First-principles data

CaAu3Sn2 (Pnma), (102) surface by r2SCAN → electron work function 3.9 eV
tetragonal La2MgAl7 intermetallic (P-4m2, no. 115), (112) face by r2SCAN → electron work function 4.0 eV
orthorhombic bismuth scandium telluride BiSc3Te2 (Cmcm, no. 63), (100) face by PBEsol → electron work function 3.4 eV
orthorhombic thorium tantalum boride ThTaB4 (Cmmm, no. 65), (010) face by r²SCAN+rVV10 → electron work function 2.9 eV